Computed values

formula, space group, case, method, remark, result
La2MnZnAs2S2, No. 115, (100) in-plane biaxial strain of -0.5%, MVS, -, maximum atom-resolved spin moment 4.127 μ_B
ScVNO, P4/mmm, on the lattice of LuVNO, DFT (PBEsol), -, maximum atom-resolved spin moment 2.098 μ_B
Tl2LiCrH6, No. 164, -, HSE06 hybrid DFT, -, maximum atom-resolved spin moment 2.931 μ_B
Mg2CdCo2O5, No. 1, -, r2SCAN meta-GGA, -, maximum atom-resolved spin moment 2.640 μ_B
RbFeF6, No. 166, parallel spin configuration, HSE06 hybrid DFT, -, maximum atom-resolved spin moment 2.757 μ_B
NaPuCO5, P63/mmc, +2.4% biaxial strain in the (11-20) plane, HSE06 hybrid DFT, -, maximum atom-resolved spin moment 2.433 μ_B
KLiMnO2, No. 12, moments aligned ferromagnetically, HISS, -, maximum atom-resolved spin moment 4.215 μ_B
vanadium monotelluride, No. 63, -, DFT (PBEsol), -, maximum atom-resolved spin moment 1.941 μ_B
CaCr2S4, No. 10, UUD spin structure, DFT (PBEsol), -, maximum atom-resolved spin moment 2.868 μ_B; E − E(FM start) -1.712 meV per Cr atom
Li2CoInF7, Ima2, -, PBE+U, -, maximum atom-resolved spin moment 2.780 μ_B
Rb3CrTe4, No. 217, (001) in-plane biaxial strain of -1%, HSE12s, -, maximum atom-resolved spin moment 3.269 μ_B
CuMnGaS3, No. 1, ↑↓↑↓ spin order, HSE06 hybrid DFT, -, maximum atom-resolved spin moment 4.410 μ_B; E − E(FM start) -3.035 meV per Mn atom
Cs2MnF6, P-3m1, +2% biaxial strain in the (0001) plane, vdW-DF-cx, -, maximum atom-resolved spin moment 2.623 μ_B
plutonium(III) oxysulfide, No. 164, [0001] axis strained uniaxially by +0.8%, HSE06 hybrid DFT, -, maximum atom-resolved spin moment 4.955 μ_B; strain-induced change in total energy 0.470 meV/atom; uniaxial tensile stress (negative in compression) 1.076 GPa
UIrGa5, No. 123, -, r2SCAN meta-GGA, -, maximum atom-resolved spin moment 2.201 μ_B
BiVF6, No. 148, -, HSE06 hybrid DFT, -, maximum atom-resolved spin moment 1.870 μ_B
Rb2CuCrCl6, No. 164, parallel spin configuration, DFT (PBEsol), -, maximum atom-resolved spin moment 2.608 μ_B
Ba2CuOsO6, I4/m, -4.5% biaxial strain in the (001) plane, HSE06 hybrid DFT, "doubtful: the run may have ended in a false, metastable or unconverged electronic or spin state", maximum atom-resolved spin moment 1.308 μ_B
Cu4CoSn2S7, No. 5, -, mBEEF, not the ground state, maximum atom-resolved spin moment 2.365 μ_B
NpNi2Ge2, No. 123, -, HSE06 hybrid DFT, -, maximum atom-resolved spin moment 3.239 μ_B
YCuF6, No. 148, -, PBEsol+U, -, maximum atom-resolved spin moment 1.141 μ_B
CrPtF6, P-31c, -, r2SCAN meta-GGA, -, maximum atom-resolved spin moment 2.575 μ_B
americium(III) oxybromide, -, sheet, PBEsol+U, -, maximum atom-resolved spin moment 5.354 μ_B
C4H12Br2CuN20, No. 104, using the C4H12Cl2CuN20 cell parameters, HSE06+D3(BJ), -, maximum atom-resolved spin moment 0.759 μ_B